Calculated properties

## Ni3Cd3B4O12 (space group R3)
r²SCAN results
maximum site-projected spin moment: 1.700 Bohr magnetons

## FeNaP2O7 (space group P21)
PBE+U results
maximum site-projected spin moment: 4.380 Bohr magnetons

## Ti2NiMgO6 (space group R3), under biaxial strain of +1% in the (0001) plane
HSE06 results
maximum site-projected spin moment: 1.708 Bohr magnetons

## NiNaKF4 (space group I4mm)
vdW-DF-cx results
maximum site-projected spin moment: 1.678 Bohr magnetons

## LaFe3B (space group Imma)
GGA-PBE results
maximum site-projected spin moment: 1.970 Bohr magnetons

## Co2Li3Na11O9 (space group P3)
r²SCAN results
maximum site-projected spin moment: 2.580 Bohr magnetons

## FeCuNa2F6 (space group P21/c)
PBE+U results
maximum site-projected spin moment: 3.730 Bohr magnetons

## FeLi2O3 (space group Cmc21), under biaxial strain of -2% in the (100) plane
LDA+U results
remark: doubtful: the cells may differ in a second way, such as a distortion that only some of them made, so their differences needn't come from the stated change
maximum site-projected spin moment: 3.330 Bohr magnetons

## FeNiK2F7 (space group Imma)
r²SCAN results
maximum site-projected spin moment: 4.270 Bohr magnetons

## HgAgEu (space group Pnma)
PBE+U results
maximum site-projected spin moment: 6.770 Bohr magnetons

## NiMgO2 (space group P3m1)
PBEsol+U results
maximum site-projected spin moment: 1.723 Bohr magnetons

## Ti3NbO8 (space group C2/m), under biaxial strain of +2.4% in the (001) plane
GGA-PBE results
maximum site-projected spin moment: 0.210 Bohr magnetons
elastic strain energy: 11.02 meV atom⁻¹
mean biaxial stress (tension positive): 6.985 GPa

## ZnMnS2 (space group Cm), under biaxial strain of -2% in the (010) plane
GGA-PBEsol results
maximum site-projected spin moment: 3.947 Bohr magnetons
elastic strain energy: 5.571 meV atom⁻¹
mean biaxial stress (tension positive): -2.212 GPa

## LiErSe2 (space group R-3m)
PBE+U results
maximum site-projected spin moment: 2.992 Bohr magnetons

## β-H2CoO2, under biaxial strain of +1.6% in the (0001) plane
HSE06 results
maximum site-projected spin moment: 2.746 Bohr magnetons

## K4MnAuO5 (space group Cmcm)
r²SCAN results
maximum site-projected spin moment: 3.600 Bohr magnetons

## MnAlF5 (space group Cmcm), spins ferromagnetic
GGA-PBEsol results
maximum site-projected spin moment: 4.478 Bohr magnetons
experimental value: MnAlF5 (phase not stated): ordered moment 4.05 μB (for Mn, 1.2 K)

## Pb4Fe3Gd3 (space group I-43d)
PBE+U results
maximum site-projected spin moment: 7.000 Bohr magnetons

## Al2Fe2As2O9 (space group Pbam)
PBE+U results
maximum site-projected spin moment: 4.310 Bohr magnetons

## GdAgCl4 (space group Pbcn)
PBE+U results
maximum site-projected spin moment: 6.850 Bohr magnetons

## sidorenkite (MnNa3CPO7), +2% strain applied along the [001] axis
mBJ results
maximum site-projected spin moment: 4.587 Bohr magnetons

## Tl2FeF4 (space group P4122)
PBE+U results
maximum site-projected spin moment: 3.780 Bohr magnetons

## MoLi2F6 (space group P42/mnm)
GGA-PBE results
maximum site-projected spin moment: 1.075 Bohr magnetons

## Al2CoO4 spinel
GGA-PBE results
maximum site-projected spin moment: 2.534 Bohr magnetons
experimental value: ordered moment 1.9 μB (spinel, for Co, collinear, along [001])